{"formula": "ruthenium metal (Ru)", "sg": "#225", "case": "stretched along [100], otherwise unconstrained", "xc": "DFT (r2SCAN)", "lateral strain ε_lat parallel to [010] at 1% axial extension [%]": -0.3, "lateral strain ε_lat parallel to [010] at 2.5% axial extension [%]": -0.8, "lateral strain ε_lat parallel to [010] at 5% axial extension [%]": -1.5}
{"formula": "silicon dioxide (SiO2)", "sg": "#152", "case": "α-quartz structure, uniaxial tension along [2-1-10], all other stress components relaxed", "xc": "DFT (r2SCAN)", "lateral strain ε_lat parallel to [01-10] at 30% axial extension [%]": -0.8, "lateral strain ε_lat parallel to [01-10] at 32.5% axial extension [%]": -0.7}